In₆NSbP₂As₂ (Cm, monoclinic); MS-PBEl (remark: doubtful: it includes the strain energy of another functional's geometry); In₆NP₃As₂–In₆NSb₃As₂ mixing energy (Cm endmembers as reference) 16.01 meV/atom